Ru(0001), with a quarter layer of O in hcp hollows (2×2), surface Ru atom (bonded to 9 Ru, and to O and C of the adsorbate; 1.2 Å below the adsorbate-free surface's top heavy atom; one of 2 alike) beside reacted W(CO)6 (split into C5O5W (on Ru) and CO (on Ru)), coverage 0.99 per nm² by r2SCAN+rVV10 (remark: other products may be lower) → shortest Ru–Ru bond 2.55 Å, maximum bond distance r_max(Ru–Ru) 2.74 Å, interatomic distance of the Ru-O bond (substrate to adsorbate) 2.13 Å, interatomic distance of the Ru-C bond (substrate to adsorbate) 2.26 Å